Calculations on the gas-phase reaction Pb(OtBu)2 → Pb(OtBu) + OtBu with a collision-limit estimate on PBE0-D3(BJ) (remark: not checked against measurements) yield an upper bound on log10(k∞/s⁻¹) at 200 °C of -9.2, an upper bound on log10(k∞/s⁻¹) at 300 °C of -4.1 and an upper bound on log10(k∞/s⁻¹) at 400 °C of -0.5.
Calculations on the gas-phase reaction Sb(OEt)3 → Sb(OEt)2 + OEt with a collision-limit estimate on ωB97M-V//PBE0-D3(BJ) (remark: not checked against measurements) yield an upper bound on log10(k∞/s⁻¹) at 200 °C of -15.0, an upper bound on log10(k∞/s⁻¹) at 300 °C of -8.9 and an upper bound on log10(k∞/s⁻¹) at 400 °C of -4.6.
With a collision-limit estimate on ωB97M(2)//PBE0-D3(BJ), we obtain for the gas-phase reaction SbH2(NHMe) → SbH2 + NHMe (remark: not checked against measurements) an upper bound on log10(k∞/s⁻¹) at 200 °C of -7.6, an upper bound on log10(k∞/s⁻¹) at 300 °C of -3.2 and an upper bound on log10(k∞/s⁻¹) at 400 °C of 0.0.
Calculations on the gas-phase reaction Sb(CF3)3 → Sb(CF3)2 + CF3 with a collision-limit estimate on ωB97M(2)//PBE0-D3(BJ) (remark: not checked against measurements) yield an upper bound on log10(k∞/s⁻¹) at 200 °C of -5.8, an upper bound on log10(k∞/s⁻¹) at 300 °C of -1.4 and an upper bound on log10(k∞/s⁻¹) at 400 °C of 1.8.